Computed values

Formula; Symmetry; Case; Functional; Result
Sb3AsS2Se4; Cm; -; r²SCAN+D3(BJ); lowest optical phonon at the zone centre (negative if imaginary) 45.43 cm⁻¹
LaHf2Ga2; I4/mmm; -; PET-OMat-S (machine-learned potential); lowest optical phonon at the zone centre (negative if imaginary) 64.09 cm⁻¹
AlAg2InO4; P-3m1; -; GGA-PBEsol; "lowest optical phonon at the zone centre (negative if imaginary) 34.42 cm⁻¹; mean electronic relative permittivity 5.934; lattice thermal conductivity along the c axis at 300 K 17.73 W/(m K); long-wavelength refractive index (mean over directions) 2.436"
Cu3N; P6322; -; GGA-PBEsol; lowest optical phonon at the zone centre (negative if imaginary) -47.74 cm⁻¹
wolframite-type scandium orthoniobate; P2/c; -; GGA-PBEsol; "lowest optical phonon at the zone centre (negative if imaginary) 136.5 cm⁻¹; mean electronic relative permittivity 5.471; long-wavelength refractive index (mean over directions) 2.339"
Mg3ZnSeTe3; Cm; (100) plane strained biaxially by -1.5%; PET-OMAD-S (machine-learned potential); lowest optical phonon at the zone centre (negative if imaginary) 32.75 cm⁻¹
Cd5S3Se2; I-4m2; -2% uniaxial strain along [001]; HSE; lowest optical phonon at the zone centre (negative if imaginary) 39.22 cm⁻¹
MgScZnNi; F-43m; -; SOGGA; lowest optical phonon at the zone centre (negative if imaginary) 103.0 cm⁻¹
BaSF; C2/m; -; LDA; lowest optical phonon at the zone centre (negative if imaginary) 72.80 cm⁻¹
Zr2Fe2Al; Immm; [100] axis strained uniaxially by -3%; GGA-PBEsol; lowest optical phonon at the zone centre (negative if imaginary) 139.9 cm⁻¹
Ga2AlN2P; Imm2; (100) plane strained biaxially by +1%; GGA-PBEsol; lowest optical phonon at the zone centre (negative if imaginary) 149.9 cm⁻¹
Zr4CN; I-4m2; -; PET-OMAD-S (machine-learned potential); lowest optical phonon at the zone centre (negative if imaginary) 171.9 cm⁻¹
Sn7GeAs8Se8; P2; at 4 GPa; r²SCAN+D3(BJ); lowest optical phonon at the zone centre (negative if imaginary) 27.75 cm⁻¹
VSn3; I4/mmm; -; HISS; lowest optical phonon at the zone centre (negative if imaginary) -144.6 cm⁻¹
GaAl6BN8; P-4m2; -1% biaxial strain in the (001) plane; GGA-PBEsol; "lowest optical phonon at the zone centre (negative if imaginary) 191.2 cm⁻¹; mean lattice thermal conductivity at 300 K 68.36 W/(m K); lattice thermal conductivity across the c axis at 300 K 69.14 W/(m K); lattice thermal conductivity along the c axis at 300 K 66.79 W/(m K); mean lattice thermal conductivity at 300 K with a single isotope of each element 70.44 W/(m K)"
Al7As5Sb2; R3m; 3 GPa; PET-OMat-S (machine-learned potential); lowest optical phonon at the zone centre (negative if imaginary) 32.61 cm⁻¹